Calculations on arsenic substituting for zinc in zinc oxide (charge state +1) with HSE06 (partly with r2SCAN force constants) + T-matrix (remark: not checked against measurements; the defect's scattering is probably a little low; a charged defect's resonance can depend on the cell's size) yield a lowest resonant phonon-scattering frequency (sharp or broad, from the scattering phase shifts) of 2.1 THz. With HSE06 (partly with r2SCAN force constants) + T-matrix, we obtain for copper substituting for gallium in gallium nitride (neutral defect with 2 unpaired electrons) (remark: not checked against measurements; leaves out scattering by the defect's spin or reorientation; rough, as its electronic state depends on the k-points) a lowest resonant phonon-scattering frequency (sharp or broad, from the scattering phase shifts) of 7.5 THz. Calculations on a vacant As lattice site in aluminum arsenide (charge state +1) with PBEsol (partly with r2SCAN force constants) + T-matrix (remark: not checked against measurements; the defect's scattering is probably a little low; a charged defect's resonance can depend on the cell's size; a lower structure may have been missed; this charge state may not be the stable one; rough, as an atom is too loosely held to be harmonic) yield a lowest resonant phonon-scattering frequency (sharp or broad, from the scattering phase shifts) of 1.0 THz. With HSE06 (partly with r2SCAN force constants) + T-matrix, we obtain for the zinc interstitial in monoclinic gallium(III) oxide (charge state +2) (remark: not checked against measurements; the defect's scattering is probably a little low; a charged defect's resonance can depend on the cell's size) a lowest resonant phonon-scattering frequency (sharp or broad, from the scattering phase shifts) of 2.4 THz. Calculations on a vacant Al lattice site in α-aluminum oxide (R-3c) (charge state -3) with PBEsol (partly with r2SCAN force constants) + T-matrix (remark: not checked against measurements; the defect's scattering is probably a little low; a charged defect's resonance can depend on the cell's size; the change in the bonds probably reaches beyond the atoms calculated; a lower structure may have been missed; this charge state may not be the stable one) yield a lowest resonant phonon-scattering frequency (sharp or broad, from the scattering phase shifts) of 7.2 THz. Calculations on tungsten substituting for aluminum in aluminum nitride (charge state +2, 1 unpaired electron) with HSE06 (partly with r2SCAN force constants) + T-matrix (remark: not checked against measurements; the defect's scattering is probably a little low; a charged defect's resonance can depend on the cell's size; leaves out scattering by the defect's spin or reorientation; from a small supercell, whose images affect the defect strongly; the force constants are rough) yield a lowest resonant phonon-scattering frequency (sharp or broad, from the scattering phase shifts) of 2.6 THz. Calculations on Se on C's site in C (Fd-3m) (charge +1, 1 unpaired electron) with PBEsol (partly with r2SCAN force constants) + T-matrix (remark: not checked against measurements; leaves out scattering by the defect's spin or reorientation; from a small supercell, whose images affect the defect strongly) yield a lowest resonant phonon-scattering frequency (sharp or broad, from the scattering phase shifts) of 4.7 THz. Calculations on erbium substituting for gallium in indium gallium zinc oxide (R3m) (ordered host, defect in charge state 0) with PBEsol (partly with r2SCAN force constants) + T-matrix (remark: not checked against measurements; the real, disordered material conducts heat much less well) yield a lowest resonant phonon-scattering frequency (sharp or broad, from the scattering phase shifts) of 2.4 THz. Calculations on interstitial Al in β-Si3N4 (P63/m) (charge +3) with r2SCAN + T-matrix (remark: not checked against measurements; the defect's scattering is probably a little low; a charged defect's resonance can depend on the cell's size; this method makes the pure crystal's conductivity far too high) yield a lowest resonant phonon-scattering frequency (sharp or broad, from the scattering phase shifts) of 4.0 THz. Calculations on chromium substituting for boron in cubic boron phosphide (neutral defect with 3 unpaired electrons) with PBEsol (partly with r2SCAN force constants) + T-matrix (remark: not checked against measurements; leaves out scattering by the defect's spin or reorientation; rough, as its electronic state depends on the k-points; sensitive to a small gap between the defect's levels) yield a lowest resonant phonon-scattering frequency (sharp or broad, from the scattering phase shifts) of 2.0 THz. Calculations on B on In's site in bixbyite In2O3 (Ia-3) (C2-symmetric In site, neutral, B relaxed off the site, like an interstitial beside a vacancy) with HSE06 (partly with r2SCAN force constants) + T-matrix (remark: not checked against measurements) yield a lowest resonant phonon-scattering frequency (sharp or broad, from the scattering phase shifts) of 2.1 THz. With HSE06 (partly with r2SCAN force constants) + T-matrix, we obtain for zirconium substituting for silicon in zinc-blende GeSi (ordered structure, neutral charge state, off-center Zr) (remark: not checked against measurements; from a small supercell, whose images affect the defect strongly; the real, disordered material conducts heat much less well) a lowest resonant phonon-scattering frequency (sharp or broad, from the scattering phase shifts) of 2.1 THz. With PBEsol (partly with r2SCAN force constants) + T-matrix, we obtain for a vacancy on Hf's site in monoclinic HfO2 (P21/c) (charge -4) (remark: not checked against measurements; the defect's scattering is probably a little low; a charged defect's resonance can depend on the cell's size; the change in the bonds probably reaches beyond the atoms calculated; the host's anharmonic force constants fit less well than usual; a lower structure may have been missed; this charge state may not be the stable one) a lowest resonant phonon-scattering frequency (sharp or broad, from the scattering phase shifts) of 2.9 THz. Calculations on lanthanum substituting for carbon in 4H-silicon carbide (P6₃mc) (4H, La on the C(h) site, relaxed off-center, q = +2, 1 unpaired electron) with HSE06 (partly with r2SCAN force constants) + T-matrix (remark: not checked against measurements; the defect's scattering is probably a little low; a charged defect's resonance can depend on the cell's size; leaves out scattering by the defect's spin or reorientation; from a small supercell, whose images affect the defect strongly) yield a lowest resonant phonon-scattering frequency (sharp or broad, from the scattering phase shifts) of 3.2 THz. With HSE06 (partly with r2SCAN force constants) + T-matrix, we obtain for nickel substituting for boron in cubic boron nitride (neutral defect with 3 unpaired electrons) (remark: not checked against measurements; leaves out scattering by the defect's spin or reorientation; from a small supercell, whose images affect the defect strongly) a lowest resonant phonon-scattering frequency (sharp or broad, from the scattering phase shifts) of 7.4 THz. With r2SCAN + T-matrix, we obtain for oxygen substituting for antimony in gallium antimonide (defect charge -1, O relaxes away from the ideal site) (remark: not checked against measurements; the defect's scattering is probably a little low; a charged defect's resonance can depend on the cell's size) a lowest resonant phonon-scattering frequency (sharp or broad, from the scattering phase shifts) of 1.5 THz.